Computed values

Q: What does r2SCAN give for triclinic In₂Ag₁₃ (P1̄)?
A: The NN Ag–Ag separation is 2.87 Å and the nearest-neighbour Ag–In distance is 2.90 Å.

Q: What does r2SCAN give for rhombohedral TiZrCN (R3m)?
A: The nearest-neighbour Ti–C distance is 2.18 Å, the nearest-neighbour Ti–N distance is 2.21 Å and the nearest-neighbour Zr–N distance is 2.28 Å.

Task: estimate the r2SCAN result for orthorhombic AgPd₂Sr₃ (Pnma).
Answer: nearest-neighbour Pd–Ag distance 2.74 Å, nearest-neighbour Sr–Pd distance 3.16 Å and nearest-neighbour Sr–Ag distance 3.17 Å

Q: What does r2SCAN give for tetragonal ZnIr₄Sc₃ (P4/mmm)?
A: The nearest-neighbour Ir–Zn distance is 2.66 Å and the nearest-neighbour Sc–Ir distance is 2.74 Å.

Task: estimate the r2SCAN result for orthorhombic Zr₃MgO (Cmcm).
Answer: nearest-neighbour Zr–O distance 2.23 Å and nearest-neighbour Mg–Zr distance 2.97 Å

Task: estimate the r2SCAN result for hexagonal Sn₃Ir₂Sc₃ (P6̄2m).
Answer: nearest-neighbour Sc–Ir distance 2.80 Å and nearest-neighbour Ir–Sn distance 2.86 Å

Task: estimate the r2SCAN+rVV10 result for La3Y3ScSe8 (R-3m).
Answer: nearest-neighbour Sc–Se distance 2.81 Å, nearest-neighbour Y–Se distance 2.86 Å and nearest-neighbour La–Se distance 3.01 Å

Q: What does r2SCAN+rVV10 give for monoclinic AlAs₃S₅Cl₄ (P2₁/m)?
A: The NN S–S separation is 2.00 Å, the nearest-neighbour Al–Cl distance is 2.13 Å and the nearest-neighbour As–S distance is 2.24 Å.

Task: estimate the r2SCAN+rVV10 result for LaAgPoS (R-3m).
Answer: nearest-neighbour La–S distance 2.83 Å and nearest-neighbour Ag–Po distance 2.91 Å

Q: What does r2SCAN+rVV10 give for Rb3AlCl6 (P21/c)?
A: The nearest-neighbour Al–Cl distance is 2.33 Å and the nearest-neighbour Rb–Cl distance is 3.11 Å.

Task: estimate the r2SCAN result for rhombohedral Zn₈CuZr₃ (R3m).
Answer: NN Zn–Zn separation 2.54 Å, nearest-neighbour Zr–Zn distance 2.94 Å and nearest-neighbour Cu–Zn distance 2.95 Å

Q: What does r2SCAN give for orthorhombic Al₃MgY (Cmcm)?
A: The NN Al–Al separation is 2.60 Å, the nearest-neighbour Mg–Al distance is 2.86 Å and the nearest-neighbour Y–Al distance is 3.12 Å.

Task: estimate the r2SCAN result for hexagonal Sc₂CAs (P6₃/mmc).
Answer: nearest-neighbour Sc–C distance 2.31 Å and nearest-neighbour Sc–As distance 2.84 Å

Q: What does r2SCAN give for triclinic BaSrCmNbO₆ (P1̄)?
A: The nearest-neighbour Nb–O distance is 1.99 Å, the nearest-neighbour distance d(Cm–O) is 2.31 Å, the nearest-neighbour Sr–O distance is 2.55 Å and the nearest-neighbour Ba–O distance is 2.68 Å.

Task: estimate the r2SCAN result for Nb4W2Ga3C3 (C2/c).
Answer: nearest-neighbour W–C distance 2.10 Å, nearest-neighbour Nb–C distance 2.18 Å and nearest-neighbour W–Ga distance 2.75 Å

Q: What does r2SCAN give for monoclinic GaIn₂Sr₈ (C2/m)?
A: The nearest-neighbour Sr–Ga distance is 3.36 Å and the nearest-neighbour Sr–In distance is 3.37 Å.

Task: estimate the r2SCAN+rVV10 result for triclinic C₃₂H₂₆CoF₆N₂O₆ (P1̄).
Answer: nearest-neighbour H–C distance 1.08 Å, nearest-neighbour C–O distance 1.26 Å, nearest-neighbour C–F distance 1.34 Å, nearest-neighbour N–C distance 1.34 Å, NN C–C separation 1.38 Å and nearest-neighbour Co–O distance 2.00 Å

Q: What does r2SCAN+rVV10 give for BaZnAs2 (I4/mmm)?
A: The nearest-neighbour Zn–As distance is 2.55 Å, the NN As–As separation is 2.90 Å and the nearest-neighbour Ba–As distance is 3.33 Å.

Q: What does r2SCAN+rVV10 give for monoclinic USr₂Rb₃Te₆ (C2/m)?
A: The nearest-neighbour U–Te distance is 3.02 Å, the nearest-neighbour Sr–Te distance is 3.31 Å and the nearest-neighbour Rb–Te distance is 3.58 Å.

Q: What does r2SCAN give for cubic Zn₄Pd₄Sr₃ (I4̄3m)?
A: The nearest-neighbour Pd–Zn distance is 2.45 Å and the nearest-neighbour Sr–Zn distance is 3.22 Å.

Q: What does r2SCAN give for Ca2IrSn8 (P4/mmm)?
A: The nearest-neighbour Ir–Sn distance is 2.80 Å, the NN Sn–Sn separation is 3.04 Å and the nearest-neighbour Ca–Sn distance is 3.31 Å.

Task: estimate the r2SCAN result for rhombohedral Cs₃InS₃O₁₂ (R3c).
Answer: nearest-neighbour S–O distance 1.46 Å, nearest-neighbour In–O distance 2.13 Å and nearest-neighbour Cs–O distance 3.05 Å

Q: What does r2SCAN+rVV10 give for rhombohedral VMn₃Se₈ (R3̄m)?
A: The nearest-neighbour Mn–Se distance is 2.48 Å and the nearest-neighbour V–Se distance is 2.50 Å.

Q: What does r2SCAN give for tetragonal Cu₂Rh₅Mn (I4/mmm)?
A: The nearest-neighbour Rh–Cu distance is 2.62 Å, the nearest-neighbour Mn–Rh distance is 2.65 Å and the NN Rh–Rh separation is 2.65 Å.